{"formula": "hydroxylated α-cristobalite SiO2(101) (single silanols, 4.9 OH/nm²)", "case": "band of the Hf-N stretch of NH bonded to Hf and N (mixed with the skeletal bend at NH bonded to Hf and N; one mode per cell) at the reacting site after the step O-HfCl3* + N2H4 → O-HfCl2(NHNH2)* + HCl (earlier: HfCl4 binds at O-H and loses Cl as HCl), supercell cross-section 1.6 nm²", "xc": "r2SCAN+rVV10", "remark": "the product may have lower forms", "mean length of the stretching bonds [Å]": 2.074, "Cartesian force constant between the bond's two atoms (along the bond) [eV/Å²]": 14.3, "share of the named motion in the band [%]": 55}
{"formula": "otherwise H-terminated Si(001)-2×1", "case": "band of the symmetric Ge-H stretch of GeH3 bonded to Ge (one mode per cell) at the reacting site after the step GeH4(g) → GeH3* + H* (at the two atoms of one dimer (bare Ge and bare Ge)), supercell cross-section 2.4 nm²", "xc": "DFT-PBEsol", "remark": "the product may have lower forms", "mean length of the stretching bonds [Å]": 1.537}